Calculated properties

[DFT-r2SCAN] Sc6Ag5Zn in Immm: reflectance (450 nm) = 40 %, reflectance (550 nm) = 34 %, reflectance (633 nm) = 43 %, reflectance (650 nm) = 45 %
[DFT-r2SCAN] Ni6ZnGa in P4/mmm: formation energy = -0.2 eV per atom
[DFT-r2SCAN] Mo5GeB2 in I4/mcm: states at the Fermi level per eV per atom of its element (Mo 4d) = 0.87, states at the Fermi level per eV per atom of its element (Ge 4s) = 0.018, states at the Fermi level per eV per atom of its element (Ge 4p) = 0.088, states at the Fermi level per eV per atom of its element (B 2p) = 0.097
[DFT-r2SCAN] YRuGeH in P4/nmm: volume = 15 Å³ per atom
[DFT-r2SCAN] K2Na(O2)4 in P-1: electron mass (at 21° from b) = 2.8 m_e, electron mass (at 14° from [1−11]) = 6.9 m_e, electron mass (at 25° from [11−1]) = 11 m_e
[DFT-r2SCAN] Ta8Pt in Fmmm: plasma frequency = 4.36 eV, rms Fermi velocity = 3.96 ×10⁵ m/s, resistivity times mean free path = 11.3 ×10⁻¹⁶ Ω m², lowest plasma frequency = 4.13 eV, highest plasma frequency = 4.61 eV, resistivity times mean free path along best axis = 10.4 ×10⁻¹⁶ Ω m²
[r²SCAN+U] MnCrF5 in C2/c: magnetisation = 1.03 T
[r²SCAN+U] Mn3Ti(PO4)4 in Pm: elastic constant (C11) = 101 GPa, elastic constant (C12) = -5.2 GPa, elastic constant (C13) = 32.9 GPa, elastic constant (C22) = 163 GPa, elastic constant (C23) = -10.9 GPa, elastic constant (C33) = 130 GPa